Simulation summary

[GGA-PBEsol] low-cristobalite SiO2(101) (single-silanol coverage: 4.9 nm⁻²), band of the O-H stretch of hydrogen-bonded OH bonded to Si (the 2nd highest in wavenumber of 3 such; one mode per cell) at the reacting site after the step O-SiMe3* + Sn(NMe2)4 → O-Sn(NMe2)3* + SiMe3(NMe2) (earlier: SiMe3(NMe2) binds at O-H and loses NMe2 as HNMe2), 1.6 nm² cell (remark: such values missed their lab check in r2SCAN+rVV10; the product may have lower forms): harmonic normal-mode frequency = 2834 cm-1